crystal; theory; remark; surface reaction energy ΔE, each adsorbate in its own cell [eV]
CoHCl* + H* → CoCl* + H2* on Co(0001); optB88-vdW//rev-vdW-DF2; this method puts whole depositions too far uphill; 0.74